Simulation summary

Crystal & Symmetry & System & Method & Result \\
\hline
Co2Pd & P-3m1 & (01-13) surface & r²SCAN & surface energy σ 1.79 J m⁻² \\
HfTi2O6 & C2/m & - & r²SCAN & magnetic moment 0.00 μB/atom \\
Y$_2$FeNi$_2$ & No. 64 & - & r²SCAN & calculated VBM–CBM gap 0.00 eV \\
Mn2ZrGa & Fm-3m & - & r²SCAN & magnetic moment 1.45 μB/atom \\
Sr2YF7 & P21/c & - & r²SCAN & ΔE$_f$ -4.33 eV atom⁻¹ \\
GeBN2Cl & Cmcm & - & r2SCAN+rVV10 & mean atomic volume 17.9 Å³/atom \\
NiZnAsBr & No. 156 & - & r2SCAN+rVV10 & ΔE$_f$ -0.51 eV atom⁻¹ \\
CrVF$_7$ & No. 20 & - & r2SCAN+U+rVV10 & largest local moment 2.39 μ_B; μ_0M_s 0.00 T; lowest energy among non-FM spin configurations, referenced to FM -8 meV per magnetic atom \\
BaNiC & No. 143 & - & r²SCAN & mean atomic volume 23.5 Å³/atom \\
MgAuInSe$_2$ & No. 11 & - & r2SCAN+rVV10 & ρ$_{calc}$ 7.15 g cm⁻³; decomposition energy (negative if stable) 47 meV per atom; cohesive energy (E$_{coh}$) 3.55 eV atom⁻¹; density of states at the Fermi level 0.09 per eV per atom \\
Gd$_3$Ni$_2$Pb & No. 11 & - & r²SCAN & ΔE$_f$ -0.45 eV atom⁻¹ \\
Na$_2$FeIrO$_6$ & No. 14 & - & r2SCAN+U & bulk modulus B$_0$ 129 GPa \\